Simulation summary

At the r2SCAN level, AgB3O5 (No. 33) shows an elastic constant (C44) of 55.6 GPa, an elastic constant (C55) of 64.6 GPa and an elastic constant (C66) of 80.1 GPa.
At the r2SCAN level, LaSc3(BO3)4 (C2/c) shows an elastic constant (C46) of 11.3 GPa.
At the r2SCAN+rVV10 level, Ba2GeP2 (No. 14) shows an elastic constant (C44) of 21.9 GPa, an elastic constant (C55) of 23.2 GPa, an elastic constant (C66) of 31.2 GPa, an elastic constant (C15) of 6.7 GPa, an elastic constant (C25) of -8.8 GPa and an elastic constant (C35) of 8.7 GPa.
At the r2SCAN level, Zn2In2O5 (No. 160) shows an elastic constant (C11) of 235 GPa, an elastic constant (C12) of 160 GPa, an elastic constant (C13) of 95.8 GPa, an elastic constant (C33) of 223 GPa, an elastic constant (C44) of 47.4 GPa and an elastic constant (C14) of 0.1 GPa.
At the r2SCAN level, Ba2Zn3Ga4Sn (P-4m2) shows an elastic constant (C11) of 82.4 GPa, an elastic constant (C12) of 30.6 GPa, an elastic constant (C13) of 39.2 GPa, an elastic constant (C33) of 84.4 GPa and an elastic constant (C66) of 31.8 GPa.
According to r2SCAN, Zr2CuZn (No. 123) has an elastic constant (C11) of 138 GPa, an elastic constant (C12) of 110 GPa, an elastic constant (C13) of 109 GPa, an elastic constant (C33) of 132 GPa, an elastic constant (C44) of 44.8 GPa and an elastic constant (C66) of 44.2 GPa.
At the r2SCAN+rVV10 level, C12H12CdN4O5S (P-1) shows an elastic constant (C24) of 4.3 GPa, an elastic constant (C25) of -0.5 GPa, an elastic constant (C26) of -12.1 GPa, an elastic constant (C34) of -0.4 GPa, an elastic constant (C35) of 2.1 GPa and an elastic constant (C36) of 1.4 GPa.
According to r2SCAN, TiRhSn (No. 8) has an elastic constant (C44) of 60.4 GPa, an elastic constant (C55) of 54.1 GPa, an elastic constant (C66) of 53.4 GPa, an elastic constant (C15) of 30.1 GPa, an elastic constant (C25) of 5.8 GPa and an elastic constant (C35) of 10.6 GPa.
According to r2SCAN+U, CaYCr2O8 (F222) has an elastic constant (C11) of 249 GPa, an elastic constant (C12) of 70.1 GPa, an elastic constant (C13) of 68.9 GPa, an elastic constant (C22) of 135 GPa, an elastic constant (C23) of 110 GPa and an elastic constant (C33) of 135 GPa.
At the r2SCAN level, Ca2TiSnSi2O10 (No. 2) shows an elastic constant (C24) of 28.6 GPa, an elastic constant (C25) of 8.3 GPa, an elastic constant (C26) of -24.2 GPa, an elastic constant (C34) of -15.8 GPa, an elastic constant (C35) of -3.9 GPa and an elastic constant (C36) of -8.1 GPa.
At the r2SCAN level, RuPt2 (No. 71) shows an elastic constant (C11) of 455 GPa, an elastic constant (C12) of 219 GPa, an elastic constant (C13) of 163 GPa, an elastic constant (C22) of 376 GPa, an elastic constant (C23) of 202 GPa and an elastic constant (C33) of 421 GPa.
At the r2SCAN level, TbNi4Cd (No. 216) shows an elastic constant (C11) of 221 GPa, an elastic constant (C12) of 109 GPa and an elastic constant (C44) of 76.0 GPa.
According to r2SCAN+U, CaMnP2O7 (No. 2) has an elastic constant (C24) of -5.1 GPa, an elastic constant (C25) of 3.8 GPa, an elastic constant (C26) of 20.3 GPa, an elastic constant (C34) of -3.1 GPa, an elastic constant (C35) of -10.0 GPa and an elastic constant (C36) of -1.0 GPa.
According to r2SCAN, LaAu(CO3)2 (No. 15) has an elastic constant (C11) of 96.5 GPa, an elastic constant (C12) of 80.8 GPa, an elastic constant (C13) of 43.3 GPa, an elastic constant (C22) of 76.5 GPa, an elastic constant (C23) of 36.0 GPa and an elastic constant (C33) of 232 GPa.
According to r2SCAN, Ti6NbGa5 (No. 71) (remark: elastically unstable) has an elastic constant (C44) of 71.9 GPa, an elastic constant (C55) of -12.3 GPa and an elastic constant (C66) of 82.7 GPa.
At the r2SCAN level, Hf3Zr2Bi2 (No. 12) shows an elastic constant (C46) of 6.0 GPa.